Computed values

1. β-AgAlO₂, substitutional Ru impurity at the Ag site, 1 in 8: HSE (remark: doubtful: it includes the strain energy of another functional's geometry) substitution energy E_sub 2.14 eV
2. Mg₇Sb in P6̄m2, substitutional Ag impurity at the Mg site (site 2 of 3), 1 in 42: GGA-PBEsol (remark: doubtful) substitution energy E_sub -0.24 eV
3. L12 NbIr₃, substitutional Mo impurity at the Ir site, 1 in 24: PET-OMAD-S (machine-learned potential) substitution energy E_sub 0.99 eV
4. β-ZrSi, substitutional Zn impurity at the Si site, 1 in 12: GGA-PBEsol substitution energy E_sub 1.01 eV
5. Ag3Br2Cl2 in P-1, I substituting for Br, 1 in 10: BEEF-vdW (remark: doubtful: it includes the strain energy of another functional's geometry) substitution energy E_sub 0.19 eV
6. hexagonal LiO in P63/mmc, Ge substituting for O, 1 in 16: DFT-LDA (remark: doubtful: it includes the strain energy of another functional's geometry) substitution energy E_sub -1.10 eV
7. Mg₂Pd₈Zn in P4/mmm, substitutional Pt impurity at the Pd site (site 1 of 3), 1 in 32: r2SCAN+SOC (remark: doubtful: it includes the strain energy of another functional's geometry) substitution energy E_sub -0.16 eV
8. Li₄SeO₅ in C2/c, substitutional vanadium impurity at the Se site, 1 in 4: r²SCAN substitution energy E_sub -4.77 eV
9. ordered In₀.₇₅Al₀.₂₅P₀.₇₅Sb₀.₂₅ in Pm, substitutional Bi impurity at the Sb site, 1 in 4: HSE substitution energy E_sub 0.61 eV
10. BaPt₂In in P6₃/mmc, substitutional Sr impurity at the Ba site, 1 in 8: optPBE-vdW (remark: doubtful: it includes the strain energy of another functional's geometry) substitution energy E_sub 0.08 eV
11. ordered ScOCl₀.₅Br₀.₅, substitutional Se impurity at the Br site in a sheet, 1 in 4: GGA-PBEsol substitution energy E_sub 2.70 eV
12. ordered Sn₀.₃₇₅Ge₀.₆₂₅Se₀.₁₂₅Te₀.₈₇₅ in P1, substitutional Sb impurity at the Te site (site 2 of 7), 1 in 14: r²SCAN (remark: doubtful: it includes the strain energy of another functional's geometry) substitution energy E_sub 0.51 eV
13. W₂MoAl₈ in C2/m, substitutional Cd impurity at the Al site (next to 7 Al and 5 W), 1 in 24: r²SCAN substitution energy E_sub 1.98 eV
14. Sn₃ZnO₄ in Amm2, substitutional Sb impurity at the Zn site (site 1 of 2), 1 in 4: rVV10 substitution energy E_sub 0.46 eV
15. Ag2Cu3Al8 in Cmmm, Zn substituting for Ag, 1 in 4: r2SCAN+D3(BJ)-ATM substitution energy E_sub 0.19 eV
16. YVO4 in C2/c, Nb substituting for Y, 1 in 4: HSE (remark: doubtful: it includes the strain energy of another functional's geometry) substitution energy E_sub 3.60 eV